Calculated properties

1. GaAlB₂As₄ (P4̄2m): LDA (remark: without LO-TO splitting) maximum zone-center phonon frequency (no LO-TO splitting) 618 1/cm
2. O'3-NaNiO2 (C2/m): PBE+U (remark: without LO-TO splitting) maximum zone-center phonon frequency (no LO-TO splitting) 583 1/cm
3. TaSi₄C₅ (P3m1): GFN1-xTB (tight binding) (remark: without LO-TO splitting) maximum zone-center phonon frequency (no LO-TO splitting) 792 1/cm
4. HfGeO₄ (Cmmm): GGA-PBE (remark: without LO-TO splitting) maximum zone-center phonon frequency (no LO-TO splitting) 774 1/cm